the gas-phase reaction BH2N(C(CH3)(NCH(CH3)2))(CH(CH3)2) → CH3CH(CH3)NC(CH3)NC(CH3)CH3 + BH3 by RPBE//PBE0-D3(BJ) (remark: the same calculation in ωB97M-V missed its lab check on main-group barriers; the saddle lies below the separated products) => activation enthalpy of an individual reaction step at 298 K 116.1 kJ/mol
gas-phase reaction AsH2(NEtMe) → AsH2(NHMe) + C2H4 by r²SCAN-D4//PBE0-D3(BJ) (remark: not checked against measurements) => single-step barrier height in enthalpy at 298 K 253.8 kJ/mol
vapor-phase conversion of Si(CH3)4 and OH into Si(CH2)(CH3)3 and H2O by an abstraction mechanism by CCSD(T)//ωB97X-D3(BJ) (remark: the same calculation in ωB97M-V missed its lab check on activation energies) => H(TS) − H(separated reactants) at 298 K on the doublet (S = 1/2) surface 5.7 kJ/mol
gas-phase oxidative addition CoCp(CO) + HI → CoHCpI(CO) by PBE0-D3(BJ)//ωB97X-D3(BJ) (remark: the same calculation in ωB97M-V missed its lab check on activation energies) => activation enthalpy ΔH‡ at 298 K for the triplet pathway from isolated reactants -15.9 kJ/mol
the gas-phase reaction GeH3(NCO) → GeH2 + HNCO by ωB97M(2)//PBE0-D3(BJ) (remark: not checked against measurements) => single-step barrier height in enthalpy at 298 K 255.8 kJ/mol
gas-phase reaction Ga(NEtMe)3 + H2S → Ga(NEtMe)2(SH) + HNEtMe by ωB97M(2)//PBE0-D3(BJ) (remark: not checked against measurements; the reactants first form a complex; the barrier from the reactants' complex may be much higher) => enthalpy of activation at 298 K (one step, relative to separated reactants) -4.3 kJ/mol
the gas-phase ligand exchange MoH2Cp2 + Al(CH3)3 → MoH(CH3)Cp2 + AlH(CH3)2 by PBE0-D3(BJ)//ωB97X-D3(BJ) (remark: not checked against measurements) => activation enthalpy ΔH‡ at 298 K for the singlet pathway from isolated reactants 135.4 kJ/mol
gas-phase reaction WF6 + Si(NH2)4 → W(NHSi(NH2)3)F5 + HF, second reactant: a molecular model of an amino group; surface modeled: silicon nitride by r²SCAN-D4//ωB97X-D3(BJ) (remark: not checked against measurements; another of the model's groups binds in the highest saddle, which may lie too low) => activation enthalpy ΔH‡ at 298 K for the singlet pathway from isolated reactants 52.5 kJ/mol
gas-phase reaction Al(OMe)3 + H2O → Al(OH)(OMe)2 + MeOH by CCSD(T)//PBE0-D3(BJ) (remark: not checked against measurements; the saddle lies below the separated products; the reactants first form a complex; the barrier from the reactants' complex may be much higher) => enthalpy of activation at 298 K (one step, relative to separated reactants) -56.0 kJ/mol
gas-phase reaction Pb(NEtMe)2 → PbH(NEtMe) + MeN=CHMe by r²SCAN-D4//PBE0-D3(BJ) (remark: not checked against measurements) => single-step barrier height in enthalpy at 298 K 102.1 kJ/mol
gas-phase reaction SnH3(OiPr) → SnH2 + iPrOH by r²SCAN-D4//PBE0-D3(BJ) (remark: not checked against measurements) => single-step barrier height in enthalpy at 298 K 172.8 kJ/mol
gas-phase reaction SeHEt → SeH2 + C2H4 by ωB97M-V//PBE0-D3(BJ) (remark: not checked against measurements) => single-step barrier height in enthalpy at 298 K 266.3 kJ/mol, single-step barrier height in Gibbs free energy at 298 K and 1 bar 268 kJ/mol, single-step barrier height in Gibbs free energy at 500 K and 1 bar 269 kJ/mol, single-step barrier height in Gibbs free energy at 700 K and 1 bar 270 kJ/mol
Ir(CH2CHCH2)(CO)3 + HI → IrI(CO)3 + CH3CHCH2 (gas-phase protonolysis) by PBE0-D3(BJ)//ωB97X-D3(BJ) (remark: the same calculation in ωB97M-V missed its lab check on activation energies; part of the path wasn't followed, so the barrier may be higher) => activation enthalpy ΔH‡ at 298 K for the singlet pathway from isolated reactants 8.5 kJ/mol
the gas-phase reaction B(NEt2)3 → B(NHEt)(NEt2)2 + C2H4 by r²SCAN-D4//PBE0-D3(BJ) (remark: not checked against measurements) => single-step barrier height in enthalpy at 298 K 285.9 kJ/mol
the gas-phase reaction NiCp2 + H2 → NiCpH + CpH by r²SCAN-D4//PBE0-D3(BJ) (remark: not checked against measurements; the saddle lies below the separated products; oxidative addition wasn't searched) => enthalpy of activation at 298 K (one step, relative to separated reactants) 145.1 kJ/mol
gas-phase reaction WCl5 + SiH3NHSiH3 → W(N(SiH3)2)Cl4 + HCl, second reactant: a molecular model of an imide bridge; surface modeled: silicon nitride by ωB97M-V//ωB97X-D3(BJ) (ωB97X-V for some structures) (remark: not checked against measurements; strong spin-orbit coupling is left out) => H(TS) − H(separated reactants) at 298 K on the doublet (S = 1/2) surface 22.0 kJ/mol